Benchmark for L12 TiAl3

Lattice constant a. Calculations give 3.979 Å with DFT (PBE), 3.956 Å with DFT (r2SCAN) and 3.949 Å with DFT (PBEsol). Experiment gives 4.001 Å (metastable L1_2, AuCu3 type, made by mechanical alloying) and 3.972 Å (metastable L1_2, AuCu3 type, made by splat cooling).